* fluorite-type PtAl2 (Fm-3m): M06-SX DOS within ~0.4 eV of EF 0.281 states/eV per atom
* spinel Mg2VO4, substitutional Pt impurity at the Mg site, 1 out of 8: r²SCAN DOS within ~0.4 eV of EF 0.298 states/eV per atom, spin polarisation in the vicinity of the Fermi level 63.85 %, total spin magnetic moment of the cell 4 μB, largest on-site spin moment 1.493 μB
* Ca2PdAu (P4/mmm), neutral vacancy on the Au sublattice, calculated in a cell of 32 atoms: TM DOS within ~0.4 eV of EF 0.473 states/eV per atom
* NbVRu2 (P4/mmm), neutral vacancy on the Nb sublattice, calculated in a cell of 32 atoms: PBEsol DOS within ~0.4 eV of EF 0.976 states/eV per atom